Computed values

Compound, Symmetry, Theory, Shear modulus G [GPa], Young's modulus of elasticity [GPa], Poisson ratio, Calculated density [g/cm3], B [GPa], Elastic anisotropy index Aᵁ
Ba2CaMg9, R-3m, r2SCAN meta-GGA, 11.9, 31.0, 0.31, 2.43, 26.5, 0.12